Crystal	Space group	Case	Method	Remark	Substitution energy [eV]
Ag2CdSnSe4	I-42m	Cl substituting for Se, 1 in 20	PBEsol	doubtful	-0.20